First-principles data

When O2Si (Fd-3m) is calculated with Tersoff (force field), the lowest Γ-point phonon frequency excluding acoustic modes (imaginary reported as negative) is -265.3 1/cm.